When Hf1 Mn1 Sb2 (space group P-3m1, no. 164) is calculated with DFT-r2SCAN, the net magnetization is 1.1 μB per atom.
When Al1 Cr8 Zr3 (space group P1, no. 1) is calculated with DFT-r2SCAN, the net magnetization is 0.0 μB per atom.